First-principles data

Compound; Symmetry; Functional; Bulk modulus [GPa]
Mo3Ga3Ge2As; C2; r²SCAN+rVV10; 180
LuTa3Re3Os; R-3m, no. 166; r2SCAN; 260
CdPdSn2O6; Cmmm; r²SCAN+rVV10; 187
cubic magnesium dioxide; -; r²SCAN+rVV10; 146